DFT results

| Compound | Space group | Case | Theory | Remark | Result |
|---|---|---|---|---|---|
| Sn-alloyed polar Pca2₁ HfO2 with Sn on 12.5% of cation sites | - | stress-free, one quasi-random Hf28Sn4O64 cell, uniform polarization reversal with the polar and spacer layers swapping roles | r2SCAN+rVV10 | not checked against measurements | ferroelectric switching barrier 49.3 meV per formula unit; reaction energy of polarization switching, E_final − E_initial, without dopant rearrangement 0.7 meV per formula unit; ½ΔP on switching, c-axis component 50.6 μC/cm² |
| the gas-phase dissociative ionization e⁻ + Ti(NCO)4 → Ti(NCO)3⁺ + NCO + 2 e⁻ | - | - | r2SCAN-D4//ωB97X-D3(BJ) | not checked against measurements | 0 K thermochemical threshold energy 12.28 eV |
| AlTi2C | P6_3/mmc | Si diffusion via vacancies, on Al's site, paired with a vacancy of Al | r2SCAN | - | silicon Bader net charge in the minimum-energy state -1.54 e; μ(Si) in the lowest-energy state 0.0 Bohr magnetons; defect-induced volume change upon relaxation, lowest-energy state -4.5 Å³; minimum Si-Ti distance in the ground state 2.81 Å; minimum Si-Al distance in the ground state 3.03 Å |
| amorphous Si3N4, surface groups: 4.3 NH2/nm² + 4.3 NH/nm² | - | reaction Ru(tmm)(CO)3 → Ru(tmm)(CO)2* + CO (Ru(tmm)(CO)3 = tricarbonyl(trimethylenemethane)ruthenium) at a full inhibitor layer of 2,2,6,6-tetramethyl-3,5-heptanedione (enol) (bound by Hthd + NH2* → C11H19O2* + NH3; 1.7 per nm²), 1.16 nm² cell, gas at 10 Pa | transition-state theory on r2SCAN+rVV10 | not checked against measurements; from a constrained structure, not a true saddle; its edge-sharing tetrahedra may be unusually reactive; one patch of a glass that a learned potential made; the final products' energy is unknown; the slab has a lower form; with estimated vibrations | log10 of the net rate per site in s⁻¹ at 150 °C, ignoring competing reactions -55.7; log10 of the net rate per site in s⁻¹ at 250 °C, ignoring competing reactions -45.1; log10 of the net rate per site in s⁻¹ at 350 °C, ignoring competing reactions -37.8 |
| the aqueous cleavage of the Si-N bond of Si(CH2SiH3)(OH)2-NHSiH3 (a cluster model of SiCN) by HF with H3O⁺ | - | 3 further explicit waters, etchant at 1 mol/L, its parts already together, associative path | B3LYP-D4/C-PCM | this method missed its lab check; ωB97M-V's Si-N barriers are far below those from measured etch rates | Gibbs energy change at 25 °C on going from the structure at the foot of the ωB97M-V barrier to the one at its top 27.3 kJ/mol |
| amorphous phase of In-Ga-Zn-O with 3:1:2 cation stoichiometry | - | O atom (neighbours Ga at 1.82 Å (which has 4 O), In at 2.12 Å (5 O), In at 2.20 Å (6 O); 3.98 Å from the defect) at interstitial H (charge -1; as H on metal; nearest metals In at 1.8 Å, In at 2.0 Å, In at 2.8 Å, In at 3.0 Å and In at 3.4 Å) | r2SCAN | such values missed their lab check; a learned potential made the glass; usually not the lowest form at this charge; includes a lasting rearrangement of the glass | ¹⁷O C_Q 5.00 MHz; EFG asymmetry parameter η 0.20 |
| AlN(0001) with 0.75 ML OH and 0.25 ML H2O on the top-layer Al atoms | - | band of the bend of OH bonded to Al (mixed with the torsion of OH2 bonded to Al; the higher in wavenumber of 2 such; 5 modes per cell), 1.0 nm² cell | rev-vdW-DF2 | the slab has an unscreened polarization field | intensity-weighted centroid of the harmonic frequencies 916 cm-1 |
| isolated neutral Al–Ca atom pair | - | lowest electronic state found, relative to the separate atoms | scalar-relativistic LDA | not checked against measurements | interatomic potential at 0.15 Å 9304.5 eV; interatomic potential at 0.2 Å 5343.1 eV; interatomic potential at 0.25 Å 3355.8 eV; interatomic potential at 0.3 Å 2278.9 eV; interatomic potential at 0.35 Å 1642.9 eV; interatomic potential at 0.4 Å 1175.6 eV |